DFT results

Within DFT (r2SCAN), RuAl (CsCl prototype), Σ5 (310)[001] symmetric tilt GB, Ru on Al site (in place of an aluminum atom 2.6 Å from the boundary plane, one antisite atom per 0.84 nm²) (remark: not checked against measurements) is found to have a solute binding energy relative to a substitutional site in bulk RuAl, negative if bound of 0.48 eV.